Task: estimate the DFT-r2SCAN result for Hf2Mn3Ge (P6_3/mmc).
Answer: largest atomic magnetic moment 3.15 μ_B, magnetisation μ0M 0.00 T, magnitude of the spin polarisation of the Fermi-level density of states 0.00 % and E(lowest non-FM order) − E(FM) -75 meV per magnetic atom

Task: estimate the r2SCAN+rVV10 result for the (20-21) face of LiAl5 (P6/mmm).
Answer: surface energy per unit area 0.76 J/m^2